Simulation summary

crystal, space group, theory, result
AlWO5, P-1, HSE06+D3, calculated band-gap energy 4.12 eV
Ca2CuSe3, Cmc21, DFT-r2SCAN, ρ_calc 4.41 g/cm^3; signed distance to the hull of all other phases (positive above) 30 meV per atom; cohesive energy Ec 4.20 eV per atom; total DOS at the Fermi energy 0.22 per eV per atom